Calculated properties

[r2SCAN+rVV10] CaZrBi in I4/mmm: bulk modulus = 54 GPa
[r²SCAN] TiPt5Si in P4/mmm: bulk modulus = 246 GPa
[r2SCAN+D4] ZnC4N2H14Br4 in P2_1/c: bulk modulus = 21 GPa
[r2SCAN+rVV10] MgCd3S4 in Pmn2_1: bulk modulus = 62 GPa
[r2SCAN+rVV10] Ca3BN3 in P4/mmm: bulk modulus = 90 GPa
[r²SCAN] Ti3GaC2 MAX phase: bulk modulus = 172 GPa
[r²SCAN] Na2TeO4 (disodium tellurate) in Pbcn: bulk modulus = 73 GPa
[r2SCAN+rVV10] CuZn3InS5 in C2221: bulk modulus = 80 GPa
[r2SCAN+U+rVV10] YVO3 in Pnma: bulk modulus = 202 GPa
[r2SCAN+rVV10] Mn3(PO4)2 (manganese(II) orthophosphate) in P2_1/c: bulk modulus = 94 GPa
[r²SCAN] Ca3Pd4Si4N3 in I4/mmm: bulk modulus = 124 GPa
[r²SCAN] Mg2VO3 in P-3m1: bulk modulus = 174 GPa
[r²SCAN] TiS (titanium(II) sulfide) in P-6m2: bulk modulus = 149 GPa
[r2SCAN+rVV10] ZrNbC2 in R-3m: bulk modulus = 275 GPa
[r2SCAN+rVV10] LuMgCuAs2 in P3m1: bulk modulus = 77 GPa
[r²SCAN] Pr2Rh5B4 in Fmmm: bulk modulus = 191 GPa
[r2SCAN+rVV10] LiSnTe2 in R-3m: bulk modulus = 38 GPa
[r2SCAN+rVV10] InI2Br in P1: bulk modulus = 14 GPa
[PBEsol] TiTa8W2 in C2/m: bulk modulus = 214 GPa
[r²SCAN] SrGa2Se4 in Cccm: bulk modulus = 33 GPa
[r²SCAN] Zr3PbO in Cmcm: bulk modulus = 136 GPa
[r2SCAN+rVV10] Rb3Ta(O2)4 (rubidium tetraperoxotantalate) in I-42m: bulk modulus = 39 GPa
[r²SCAN] Ba3PdZn2 in Pnma: bulk modulus = 15 GPa
[r²SCAN] Mg2InAsN4 in Pmn2_1: bulk modulus = 143 GPa